{"formula": "yttrium orthoborate (YBO3)", "sg": "R-3c", "xc": "r2SCAN", "optical dielectric constant": 3.18, "wavenumber of the lowest optical phonon at the Γ point [cm⁻¹]": 108, "maximum phonon frequency ω_max at Γ (with NAC) [cm⁻¹]": 1371}
{"formula": "MoO2F2", "sg": "Cc", "xc": "r2SCAN", "optical dielectric constant": 3.02, "wavenumber of the lowest optical phonon at the Γ point [cm⁻¹]": 48, "maximum phonon frequency ω_max at Γ (with NAC) [cm⁻¹]": 1034, "mean wavenumber of the polar vibrational modes [cm⁻¹]": 93}
{"formula": "NaTlAg2Cl4", "sg": "Pmmm", "xc": "r2SCAN", "optical dielectric constant": 3.91, "minimum optical vibrational frequency [cm⁻¹]": -88, "maximum phonon frequency ω_max at Γ (with NAC) [cm⁻¹]": 254}
{"formula": "RbSrCl3", "sg": "R-3", "xc": "r2SCAN", "optical dielectric constant": 2.31}
{"formula": "brannerite-type CdV2O6", "sg": "C2/m", "xc": "r2SCAN", "optical dielectric constant": 5.38, "minimum optical vibrational frequency [cm⁻¹]": 115, "maximum phonon frequency ω_max at Γ (with NAC) [cm⁻¹]": 969, "highest principal index of refraction": 2.46, "maximum principal-axis Born charge Z* for V [e]": 6.90}
{"formula": "AgAuH2S2", "sg": "P2/c", "xc": "r2SCAN", "optical dielectric constant": 4.93}
{"formula": "Mg2TaN3", "sg": "Imm2", "xc": "r2SCAN", "optical dielectric constant": 7.31, "wavenumber of the lowest optical phonon at the Γ point [cm⁻¹]": -14, "maximum phonon frequency ω_max at Γ (with NAC) [cm⁻¹]": 808}
{"formula": "elpasolite Cs2NaBiF6", "xc": "HSE06", "optical dielectric constant": 2.30, "wavenumber of the lowest optical phonon at the Γ point [cm⁻¹]": 49, "maximum phonon frequency ω_max at Γ (with NAC) [cm⁻¹]": 448}